Simulation summary

gaseous GaCpMe2⁺, doublet, cation of: (cyclopentadienyl)dimethylgallium
functional: ωB97X-D3(BJ)
zero-point vibrational energy (ZPVE): 4.207 eV

a-InGaZnO4 (low density, 4.75 g/cc), In atom (bonded to 4 O; 2.50 Å from the defect) at interstitial H (charge -1; as H on metal; nearest metals Zn at 1.6 Å, In at 2.5 Å, Zn at 2.7 Å, Zn at 3.0 Å and In at 3.1 Å)
functional: r²SCAN
remark: such values missed their lab check, which had only other elements; a learned potential made the glass; usually not the lowest form at this charge; includes a lasting rearrangement of the glass
¹¹⁵In nuclear quadrupole coupling constant (C_Q): -354 MHz
quadrupole asymmetry parameter η: 0.16